Computed values

Experimentally, LaCoO3 (phase not stated) has a saturation moment per atom of 0.12 μB (10 K, tensile-strained epitaxial film on LSAT(110), magnetization curve). Calculations on cubic LaCoO3 in Pm-3m (at 6 GPa) with PBE yield a magnetization M of 0.26 μ_B/atom.
Calculations on Ca3Co6NiB2 in R-3m with PBE yield a magnetization M of 0.39 μ_B/atom.
When Ni3Pt (Pm-3m) is measured, the saturation moment per atom is 0.415 μB (Cu3Au type, 0 K, ordered state). With PBE, we obtain for L12 Ni3Pt in Pm-3m a magnetization M of 0.62 μ_B/atom.
Calculations on B2 PdMn in Pm-3m (+3% biaxial strain in the (110) plane, other dimensions held) with LDA yield a magnetization M of 0.00 μ_B/atom.
With PBEsol, we obtain for Mn₂RhGa in No. 123 a magnetization M of 1.88 μ_B/atom.
With PBEsol0, we obtain for neodymium oxychloride in No. 67 a magnetization M of 0.00 μ_B/atom.
With r2SCAN, we obtain for SrFe₂HfO₆ in No. 146 (biaxially strained by +3% in the (0001) plane, cell otherwise fixed) a magnetization M of 0.00 μ_B/atom.
Calculations on Sn₂CoZnS₄ in No. 123 with optB86b-vdW (remark: doubtful) yield a magnetization M of 0.20 μ_B/atom.
Calculations on LaFe3Si2 in P6/mmm (on the lattice of LaRu3Si2) with WC yield a magnetization M of 0.58 μ_B/atom.
With r2SCAN+rVV10, we obtain for BiVAs₂Cl₂ in No. 187 a magnetization M of 0.16 μ_B/atom.
With PBE, we obtain for vanadium monoxide in No. 139 (at p = 2 GPa) a magnetization M of 0.00 μ_B/atom.
With LDA, we obtain for TaWCo6 in P4/mmm (remark: doubtful) a magnetization M of 0.00 μ_B/atom.